Calculated properties

rev-vdW-DF2 predicts that NiP [#61] has an energy above this structure for a polymorph in space group Pnma of 0.007 eV atom⁻¹ and an energy above this structure for a polymorph in space group Cmc21 of 0.005 eV atom⁻¹.